Simulation summary

LiCaMgSiN3 in C2/m, monoclinic by r2SCAN => elastic constant C46 9.2 GPa